We ran r²SCAN on SrPt4As6 in C2/c and found that its m_e* at 15° from [101] is 0.16 m₀, its b-axis electron effective mass is 0.37 m₀ and its electron effective mass at 20° from the a axis is 0.68 m₀.
We ran r²SCAN on rhombohedral V3CrGaSe8 in R3m and found that its in-plane electron effective mass m*_ab is 0.43 m₀ and its m_e*[001] is 0.39 m₀.
When monoclinic Cs3PO3S in P2_1/m is calculated with r²SCAN, the m_e* at 21° from [10−1] is 0.38 m₀, the b-axis electron effective mass is 0.48 m₀ and the m_e* at 2° from [101] is 0.51 m₀.
We ran r2SCAN+U on rhombohedral SnScCo2O6 in R3 and found that its in-plane electron effective mass m*_ab is 3.8 m₀ and its m_e*[001] is 1.9 m₀.
When orthorhombic GaHgNa2F8 in Cmmm is calculated with r²SCAN, the electron effective mass along the a axis is 17 m₀ and the m_e*[001] is 22 m₀.
When monoclinic BaGeV2O8 in C2/m is calculated with r²SCAN, the b-axis electron effective mass is 1.5 m₀ and the electron effective mass at 2° from the a axis is 6.9 m₀.
When trigonal KCsSeO3 in P-3m1 is calculated with r²SCAN, the in-plane electron effective mass m*_ab is 1.5 m₀ and the m_e*[001] is 2.6 m₀.
We ran r2SCAN+rVV10 on monoclinic C8H16N2O4 in P2_1 and found that its electron effective mass at 2° from the a axis is 2.3 m₀, its b-axis electron effective mass is 6.6 m₀ and its effective mass of electrons at an angle of 2° to the normal of the ab plane is 16 m₀.
When orthorhombic RhSr2O3 in Immm is calculated with r²SCAN, the b-axis electron effective mass is 0.59 m₀ and the electron effective mass along the a axis is 2.3 m₀.
We ran r²SCAN on hexagonal NbPr3O4Cl6 in P6_3/m and found that its in-plane electron effective mass m*_ab is 17 m₀ and its m_e*[001] is 0.56 m₀.
We ran r²SCAN on SrCaF4 in P4/mmm and found that its in-plane electron effective mass m*_ab is 0.59 m₀ and its m_e*[001] is 0.61 m₀.
When trigonal ReAcCaO6 in P312 is calculated with r²SCAN, the in-plane electron effective mass m*_ab is 2.3 m₀ and the m_e*[001] is 1.1 m₀.